In-Ga-Zn oxide (amorphous, 2:3:1 metal atomic ratio), 102 O atoms, defect-free, quenched sample 3 by LAK on r²SCAN geometries (remark: such values missed their lab check; a learned potential made the glass) => mean size of the quadrupole coupling C_Q of ¹⁷O (over all) 3.68 MHz, mean size of the quadrupole coupling C_Q of ¹⁷O (over the 62 bonded to 3 metals) 4.46 MHz, mean size of the quadrupole coupling C_Q of ¹⁷O (over the 39 bonded to 4 metals) 2.48 MHz